- Hf₂Ti₃S₂ (hafnium titanium sulfide) (C2/c): DFT-r2SCAN E_form -0.9 eV atom⁻¹